crystal  space group  system  theory  remark  result
NbRu5NiAl5  I-4m2  neutral Ru vacancy (next to 6 Al, 2 Nb and 6 Ru), 24-atom cell  DFT-r2SCAN  -  density of states within about 0.4 eV of the Fermi level 0.342 states/eV per atom
Ta10Ga6C  P-31m  -  DFT-HSE06  -  density of states within about 0.4 eV of the Fermi level 0.368 states/eV per atom
Nb2MoSe6  P-1  neutral antisite Nb on the Mo sublattice, calculated in a cell of 36 atoms  GFN1-xTB (tight binding)  doubtful: it relaxed to a cell whose proportions differ from the given one's by over 8%  density of states within about 0.4 eV of the Fermi level 0.723 states/eV per atom
SrPdAu4  P-6m2  -  optB88-vdW  doubtful  density of states within about 0.4 eV of the Fermi level 0.264 states/eV per atom
Ti4GaGe7  C2  neutral Ti vacancy (next to 10 Ge), 48-atom cell  DFT-PBEsol  -  density of states within about 0.4 eV of the Fermi level 0.346 states/eV per atom
UFe3B2  P6/mmm  -  DFT-r2SCAN  -  density of states within about 0.4 eV of the Fermi level 0.604 states/eV per atom
Ga2B5P6Sb  R3m  -  DFT-PBEsol  -  density of states within about 0.4 eV of the Fermi level 0.070 states/eV per atom
Zr2InS4  P2/m  neutral interstitial In, calculated in a cell of 28 atoms  DFT-PBEsol  -  density of states within about 0.4 eV of the Fermi level 0.325 states/eV per atom
SrMg2In6  Immm  neutral In vacancy defect (5-fold site), calculated in a cell of 36 atoms  r2SCAN+D3(BJ)  doubtful: a label or description may not fit the structure that was computed  density of states within about 0.4 eV of the Fermi level 0.356 states/eV per atom
HfZr3Se4Te4  Cm  substitutional Sb impurity at the Te site (site 4 of 4), x_Sb = 6.25%  r2SCAN+D3(BJ)  -  density of states within about 0.4 eV of the Fermi level 0.185 states/eV per atom
MnCo2Ge  Fm-3m  substitutional Ti impurity at the Mn site, 1 out of 8  DFT-r2SCAN  -  density of states within about 0.4 eV of the Fermi level 0.326 states/eV per atom; spin polarisation near the Fermi level 63.15 %; net spin moment of the cell 37.07 μB; largest spin moment on one atom 3.321 μB
MgHfNi4  F-43m  neutral antisite Hf on the Mg sublattice, calculated in a cell of 24 atoms  DFT-HSE06  -  density of states within about 0.4 eV of the Fermi level 0.507 states/eV per atom
La8GeP3Te4  R-3m  substitutional S impurity at the Te site (site 1 of 2), 1 out of 8  r2SCAN-L  -  density of states within about 0.4 eV of the Fermi level 0.384 states/eV per atom
HfTiNbN3  P3m1  substitutional C impurity at the N site (next to 3 Hf and 3 Nb), 1 out of 27  DFT-HSE06  doubtful: the result may have an error that comes from the set-up or the analysis  density of states within about 0.4 eV of the Fermi level 0.279 states/eV per atom
C54 TiSi2  Fddd  Re substituting for Si, 1 in 24  HISS+SOC  -  density of states within about 0.4 eV of the Fermi level 0.287 states/eV per atom
Ti4IrCo  P4/mmm  substitutional W impurity at the Ti site (next to 4 Co, 1 Ir and 9 Ti), 1 out of 16  DFT-r2SCAN  -  density of states within about 0.4 eV of the Fermi level 0.601 states/eV per atom; spin polarisation near the Fermi level 11.62 %; net spin moment of the cell 2.478 μB; largest spin moment on one atom 1.303 μB